Compound & Symmetry & Case & Method & Remark & Result \\
\hline
single H substituting for one O in amorphous In–Sb oxide of composition In:Sb = 5:1 & - & mean over sites, Fermi level at the conduction band minimum, against ½O2 and ½H2 & DFT-r2SCAN & a learned potential made the glass; not checked against measurements; some of its traps are shallow in r2SCAN, and may ionise in a larger cell & defect formation energy, q = -1 4.57 eV \\
P_Si–H complex near the interface between SiO2 and the polar faces of 4H-SiC & - & 0.8 Å into the 4H-SiC from interface 1, the Si face, (0001), of 4H-SiC against SiO2 & DFT-HSE06 & one site in one model; this method missed its lab check & isotropic hyperfine constant a_iso for C-13 on the atom carrying the most spin, charge state +1 84.3 MHz \\
PH3 adsorbed on bare 4H-SiC(11-20) & - & coverage 0.93 per nm², intact & r2SCAN+rVV10 & at best metastable, as a reacted form is lower in r2SCAN+rVV10 & min. d(P–Si), adsorbate P to surface Si 2.35 Å; largest change in d(P–H) from the free to the adsorbed molecule -0.022 Å \\
amorphous oxide with a metal composition of In:Ga:Zn = 1:3:6 & - & Zn atom (neighbours O at 1.91, 1.96 and 2.02 Å; H at 1.67 Å; nearest metal Zn at 2.88 Å; 1.67 Å from the defect) at an O vacancy with one H 2.4 Å away (charge -1; as H on metal; the missing O was bonded to 2 In, 1 Ga and 1 Zn; the metals nearest to the vacant site are In at 1.7 Å, Ga at 1.9 Å, Zn at 2.3 Å, In at 2.6 Å and Zn at 3.4 Å) & HSE06 on r2SCAN geometries & such values missed their lab check; a learned potential made the glass; it may ionize in a larger cell; metals trap two of the electrons, and in HSE06 such forms are almost never as stable as charge +1 & C_Q(⁶⁷Zn) -18.4 MHz; EFG tensor asymmetry 0.37 \\
the transition state of the gas-phase ligand exchange MoCp2Cl2 + AlH3 → MoHCpCl2 + AlH2Cp & - & singlet path, step 2 of 2 & ωB97X-D3(BJ) & - & Al–C distance (bond formed in the reaction) 2.04 Å; Mayer bond order of the new Al–C bond made by the reaction 1.29 \\
(2×1)-reconstructed Ge(100) carrying one H on every dimer atom & - & etch step I(g) → I (on its neighbour Ge), with the surface's Ge-Ge (the named bond) parted, and Ge-H formed (the first reaction of I• near the Ge-Ge dimer bond of (*Ge)2(*GeH)GeI), 1.28 nm² cell & rev-vdW-DF2//r2SCAN+rVV10 & r2SCAN+rVV10 missed its lab check on barriers; a barrierless path may exist; another bond may react more easily; its electronic state is in doubt; semilocal DFT tends to lower or remove radicals' barriers & transition-state energy relative to the final state, E_TS − E_FS 0.39 eV \\
AlSb & - & Pt on the Al site & r2SCAN+rVV10 with HSE06 band edges & - & maximum stable charge state 1 e; lowest thermodynamically stable charge state -2 e \\
ZnTe (F-43m) at 6.25% Li occupancy of the Zn site (1.1×10²¹ Li atoms per cm³) & - & periodic array of neutral dopants, at the undoped r2SCAN+rVV10 lattice, no spin-orbit coupling & LAK on r2SCAN geometries & not checked against measurements & ε_v − ε_F for the undoped host with a jellium background at matched hole concentration 0.251 eV \\
OH-terminated SiO2(101) (α-cristobalite, single silanols, 4.9 OH nm⁻²) & - & etch step (*O)3SiF + H2O(g) → (*O)2SiF(OH) + *OH (H2O breaking the Si-O back bond; biaxially strained by +4%), 1.76 nm² cell & r2SCAN+rVV10 & this method missed its lab check on barriers; a higher saddle may lie on the way; the reference surface relaxed to a lower form & energy barrier from the adsorbed reactants to the transition state 1.50 eV; transition-state energy minus the sum of the isolated reactant energies 0.81 eV; back-reaction barrier 0.81 eV \\
Al(CH3CH(CH2)CH3)2(CH2CHCH2)* → Al(CH3CH(CH2)CH3)2* + CH2CHCH2* over Al-terminated Ni2Al3(10-11) & - & - & harmonic transition-state theory on r2SCAN+rVV10//rev-vdW-DF2 & the same calculation in rev-vdW-DF2 missed its lab check on barriers & log₁₀ of the forward rate constant k_f (s⁻¹) at 200 °C 11.1; log₁₀ of the forward rate constant k_f (s⁻¹) at 300 °C 11.4; log₁₀ of the forward rate constant k_f (s⁻¹) at 400 °C 11.6; log10 k_b (s⁻¹ per site, unit coverages) at 300 °C 6.4; log10 of the reactive uptake coefficient per gas-surface collision at T = 300 °C 0.0 \\
(111) superlattice composed of the perovskites BaTiO3 and CaTiO3 & - & 3 and 1 cation planes in turn, stress-free, space group P1, pseudocubic axes a ≤ b ≤ c, single domain at 0 K and fixed strain & DFT (LDA) & the same calculation in r2SCAN+rVV10 missed its lab check; the cell is polar, so this may be a frozen ferroelectric's response & orientationally averaged static dielectric constant 141; cross-plane static dielectric constant κ 149; static dielectric constant along a 230; b-axis static dielectric constant 159; static permittivity ε_c 33.6 \\
coherently strained Al0.25Ga0.75N on GaN(0001) & - & N atom (bonded to 4 Ga at 1.91 to 1.99 Å; 2.3 Å from the defect's centre; 1.6 Å into the GaN from the interface at the Ga face (0001) of GaN) at interstitial H (charge -1; 2.9 Å into the GaN from the interface at the Ga face (0001) of GaN) in a stack & r2SCAN ΔSCF on HSE06 geometries & atoms' shifts narrowly missed their lab check; one small model of the interface; the alloy is an ordered stand-in & N 1s XPS chemical shift relative to the average binding energy inside defect-free GaN -0.52 eV \\
the gas-phase protolysis SnH2Cl2 + H2 → SnH3Cl + HCl & - & - & CCSD(T)//ωB97X-D3(BJ) & the same calculation in ωB97M-V missed its lab check on activation energies; its basis overbinds saddles with such heavy atoms, so the barrier is probably too low & activation enthalpy at 298 K relative to the separated reactants on the singlet surface 179.6 kJ mol⁻¹ \\
tetragonal SrTiO3 & I4/mcm & Al on Ti's site, net spin 1 μB at charge 0 and 0 μB at charge -1 & HISS & one charge is never the lowest (negative U); depends on the cell's size; may include a distortion of the host itself; from an extrapolated curve; such values missed their lab check & reorganization energy in charge state 0, from the optimized geometry of charge state -1 1.29 eV; Huang–Rhys factor in charge state 0, starting from the geometry of charge state -1 28 \\
clean (110) face of TiO2 in the rutile structure & - & O atom (in C2H3O2; bonded to C, and to Ti of the surface; one of 2 alike) of reacted acetic acid (split into C2H3O2 (on Ti) and H (on O)), coverage 0.87 per nm² & HSE06 ΔSCF on r2SCAN+rVV10 geometries & not checked against measurements; other products may be lower & E_B(O 1s) − E_B(O 1s, O bonded to C in AcOH gas) -0.27 eV \\
amorphous oxide with a metal composition of In:Ga:Zn = 2:3:1 & - & O atom (neighbours Zn at 1.96 Å (which has 4 O), Ga at 2.03 Å (5 O), In at 2.11 Å (6 O), In at 2.33 Å (6 O)), defect-free, quenched sample 6, 1 eV broadening, energy scale calibrated to ZnO's measured peak & LAK with a full core hole on r2SCAN geometries & such values missed their lab check; a learned potential made the glass & X-ray absorption onset E_onset at the O K edge (0.25 Mb criterion) 531.93 eV; center of mass of the O K-edge XAS spectrum between 528 and 548 eV 538.49 eV; energy position of peak 1 of 3 in the O K-edge X-ray absorption near-edge structure 533.7 eV; position of the 2nd of 3 oxygen K-edge absorption peaks 536.4 eV; position of the 3rd of 3 oxygen K-edge X-ray absorption peaks 544.5 eV \\
protonolysis reaction TaCl5(g) + CH3SH(g) → Ta(CH3S)Cl4(g) + HCl(g) & - & - & ωB97X-D3(BJ) & - & Ta–Cl interatomic distance for the bond that reacts in the first reactant 2.27 Å; BO_Mayer(Ta–Cl) of the reacting bond in reactant 1 1.22; Hirshfeld charge of Ta in the first reactant 0.61 e; reacting H-S bond distance in reactant 2 1.34 Å; Mayer bond order (MBO) of the reactive H–S bond in the second reactant 0.98 \\
NH3 on the (111) surface of rhodium precovered with 11.9 fluorine atoms per nm² & - & 1.01 nm² cell & optB88-vdW//rev-vdW-DF2 & the same calculation in rev-vdW-DF2 missed its lab check on clean surfaces & E_ad (negative = bound) -2.37 eV; coverage-induced change in adsorption energy from the clean surface (positive if weaker) -1.24 eV \\
gaseous Hf(OMe)4(CO) & - & name: carbonyltetramethoxohafnium & G0W0@ωB97X-D3(BJ)//ωB97X-D3(BJ) & not checked against measurements & vertical ionization energy from occupied level 1 (counted from the HOMO, degenerate levels as one) 9.9 eV; vertical ionization energy from occupied level 2 (counted from the HOMO, degenerate levels as one) 10.2 eV; vertical ionization energy from occupied level 3 (counted from the HOMO, degenerate levels as one) 10.6 eV; vertical ionization energy from occupied level 4 (counted from the HOMO, degenerate levels as one) 11.1 eV; vertical ionization energy from occupied level 5 (counted from the HOMO, degenerate levels as one) 14.1 eV; vertical ionization energy from occupied level 6 (counted from the HOMO, degenerate levels as one) 15.0 eV \\
gas-phase ligand exchange Rh(hfac)(CO)2 + SiH2I2 → RhI(CO)2 + SiH2IOC(CF3)(CHC(CF3)(O)) & - & hfac: hexafluoroacetylacetonate & transition-state theory with Eckart tunneling on ωB97M-V//ωB97X-D3(BJ) & not checked against measurements & base-10 logarithm of the high-pressure-limit probability of reaction per collision at 100 °C -16.1; base-10 logarithm of the high-pressure-limit probability of reaction per collision at 200 °C -14.1; base-10 logarithm of the high-pressure-limit probability of reaction per collision at 300 °C -12.8; base-10 logarithm of the high-pressure-limit probability of reaction per collision at 400 °C -11.9 \\
a 2-atom W cluster on bare IrO2(110) & - & lowest flat-lying form & r2SCAN+rVV10 & the thin slab distorts & d_min(W-W) in the cluster 2.57 Å; nearest-neighbor distance to a surface O atom 1.95 Å; sum of the Bader charges of the cluster atoms 3.02 e; net Hirshfeld spin moment of the cluster 0.0 Bohr magnetons; E_adh (vs. isolated cluster at its as-adsorbed geometry, positive if bound) 11.92 eV \\
(dimethylamino)trimethylsilane adsorbed on clean Re(0001) & - & coverage 0.95 per nm², intact & r2SCAN+rVV10 & - & net atoms-in-molecules (Bader) charge on the adsorbate -0.01 e; change in surface work function due to the adsorbate -1.52 eV \\
tetragonal (P42/nmc) Hf0.5Zr0.5O2:Gd with Gd at a cation-site fraction of 12.5% and compensating V_O at an O-site fraction of 3.12% & - & clamped to the polar phase's (001) plane at +2% biaxial strain, in its own lowest orientation, one quasi-random Hf14Zr14Gd4O62 cell & DFT (LDA) & the same calculation in r2SCAN+rVV10 missed its lab check; the tetragonal cell is distorted, and is tetragonal only on average & ΔE relative to the polar Pca2_1 film 3.8 meV per formula unit \\
elementary step SiBrCH3* + * → CH3* + SiBr* on Mo(110) & - & - & RPBE//rev-vdW-DF2 & - & E_TS − E_IS, with the adsorbed reactant as initial state 0.41 eV \\